crystal; system; method; remark; result
bulk AlP (F-43m) in which Be substitutes for 6.25% of the Al (N_Be = 1.5×10²¹ cm⁻³); neutral dopants arranged periodically, fixed undoped r2SCAN cell, without spin-orbit interaction; DFT (r2SCAN); not checked against measurements; number of free holes contributed by each dopant atom 1
ZnTe (F-43m) with P on 6.25% of the Te sites (1.1×10²¹ cm⁻³); periodic array of neutral dopants, at the undoped r2SCAN+rVV10 lattice, no spin-orbit coupling; DFT (r2SCAN); not checked against measurements; number of free holes contributed by each dopant atom 1
InAs (F-43m) with Sn on 6.25% of the As sites (1.1×10²¹ cm⁻³); periodic array of neutral dopants, at the undoped r2SCAN+rVV10 lattice, no spin-orbit coupling; HSE06 on r2SCAN geometries; not checked against measurements; "number of free holes contributed by each dopant atom 1; computed forbidden energy gap of the dopant-free host 0.377 eV"
Zn-doped Si₃Ge (P-4m2, 6.25% of Ge sites substituted, 7.5×10²⁰ cm⁻³); ordered alloy, neutral dopants in a periodic supercell, undoped r2SCAN lattice parameters, without SOC; DFT (r2SCAN); not checked against measurements; number of free holes contributed by each dopant atom 2
HfS2 (P-3m1) with P on 5.56% of the S sites (1.7×10²¹ cm⁻³); layered crystal in bulk form, neutral dopant superlattice, r2SCAN+rVV10 cell parameters of the undoped host, SOC excluded; LAK on r2SCAN+rVV10 geometries; "not checked against measurements; one dopant per cell can't show mixed charge states"; number of free holes contributed by each dopant atom 1
cadmium-doped GaP (F-43m) with a dopant concentration of 3.9×10²⁰ atoms/cm³ (1.56% of the gallium replaced); neutral dopants arranged periodically, fixed undoped r2SCAN cell, without spin-orbit interaction; DFT (r2SCAN); not checked against measurements; number of free holes contributed by each dopant atom 1
C-doped GaAlAs₂ (P-4m2, 3.12% of As sites substituted, 6.8×10²⁰ cm⁻³); ordered alloy, neutral dopants in a periodic supercell, undoped r2SCAN lattice parameters, without SOC; HSE06 on r2SCAN geometries; not checked against measurements; "number of free holes contributed by each dopant atom 1; computed forbidden energy gap of the dopant-free host 1.825 eV"
P_Se-substituted γ-InSe (R3m) at an P fraction of 2% on the Se site, 3.4×10²⁰ cm⁻³; bulk layered crystal, periodic neutral dopants, site beside 3 In (lower half of its layer, along z), undoped r2SCAN+rVV10 lattice, site symmetry 3m, no SOC; r2SCAN on r2SCAN+rVV10 geometries; "not checked against measurements; another form is close in energy, and other methods may prefer it"; number of free holes contributed by each dopant atom 1
cadmium-doped GaSb (F-43m) with a dopant concentration of 2.7×10²⁰ atoms/cm³ (1.56% of the gallium replaced); ordered neutral dopants, r2SCAN+rVV10 lattice parameters of the pristine host, spin-orbit coupling neglected; DFT (r2SCAN); not checked against measurements; number of free holes contributed by each dopant atom 1
beryllium-doped InSb (F-43m) with a dopant concentration of 4.5×10²⁰ atoms/cm³ (3.12% of the indium replaced); ordered neutral dopants, r2SCAN+rVV10 lattice parameters of the pristine host, spin-orbit coupling neglected; DFT (r2SCAN); not checked against measurements; number of free holes contributed by each dopant atom 1
GaP (F-43m) with Si on 3.12% of the P sites (7.7×10²⁰ cm⁻³); periodic array of neutral dopants, at the undoped r2SCAN lattice, no spin-orbit coupling; HSE06 on r2SCAN geometries; not checked against measurements; "number of free holes contributed by each dopant atom 1; computed forbidden energy gap of the dopant-free host 2.262 eV"
InAlP2 (P-4m2) with C on 1.56% of the P sites (3.4×10²⁰ cm⁻³); ordered alloy, periodic array of neutral dopants, at the undoped r2SCAN lattice, no spin-orbit coupling; DFT (r2SCAN); not checked against measurements; number of free holes contributed by each dopant atom 1
mercury-doped GaSb (F-43m) with a dopant concentration of 5.5×10²⁰ atoms/cm³ (3.12% of the gallium replaced); ordered neutral dopants, r2SCAN+rVV10 lattice parameters of the pristine host, spin-orbit coupling neglected; TASK on r2SCAN geometries; not checked against measurements; number of free holes contributed by each dopant atom 1
CdTe (F-43m) with As on 3.12% of the Te sites (4.5×10²⁰ cm⁻³); periodic array of neutral dopants, at the undoped r2SCAN+rVV10 lattice, no spin-orbit coupling; TASK on r2SCAN geometries; not checked against measurements; number of free holes contributed by each dopant atom 1